DFT results

Task: estimate the LDA result for a free-standing 2D crystal of Sb₂S₃ in P2₁/m (2 layers).
Answer: mean electron effective mass 0.22 m_e

Q: What does SevenNet-l3i5 (machine-learned potential) give for the neutral Hf vacancy in AgInHfS₄ in Imma (56-atom cell, from the pure elements)?
A: The formation energy is 7.22 eV.